1. trigonal W₃CrN₄ (P3m1): PBE crystal density 11.79 g/cm^3, mean nearest-neighbour (NN) spacing 1.946 angstrom, a-axis length 2.969 angstrom, cell parameter along the c axis 12.16 angstrom, mean Cr-site bond distance (CN = 4) 1.858 angstrom